First-principles data

Q: What does r2SCAN+rVV10 give for the (10-10) surface of hexagonal WCr2 in No. 194 (12.4 Å thick film)?
A: The surface energy σ is 3.78 J m-2.

Q: What does PBEsol give for CrRh2 in Cmcm?
A: The mean density of states in a window of roughly ±0.2 eV centred on EF is 0.879 states/eV per atom.

Task: estimate the r2SCAN result for monoclinic BaPtO3 in No. 12.
Answer: formation enthalpy -1.74 eV per atom

Task: estimate the HSE12s result for a neutral Si vacancy (9-fold site) in MgScPt4Si2 in Amm2 (24-atom cell).
Answer: mean density of states in a window of roughly ±0.4 eV centred on EF 0.279 states/eV per atom

Q: What does r2SCAN+SOC give for the neutral V_{Br} defect in tetragonal Tl6SBr4 in No. 128 (vs. pure elements, 44 atoms/cell) (remark: doubtful: it includes the strain energy of another functional's geometry)?
A: The formation energy E_f is 3.19 eV.

Task: estimate the HSE06 result for tetragonal ScAgAs2 in No. 129 (remark: doubtful: it includes the strain energy of another functional's geometry).
Answer: formation enthalpy -0.71 eV per atom

Q: What does mBEEF give for a neutral Se vacancy (site 2 of 3) in Cd5SSe3Te in Cm (30-atom cell, from the pure elements) (remark: doubtful: it includes the strain energy of another functional's geometry)?
A: The formation energy E_f is 2.85 eV.

Task: estimate the r2SCAN result for a neutral W-on-Ta antisite (site 3 of 3) in Ta5WMo6 in Immm (24-atom cell).
Answer: average outward relaxation of the first-neighbor shell around the defect -0.021 Å and largest displacement magnitude among host-lattice atoms 0.021 Å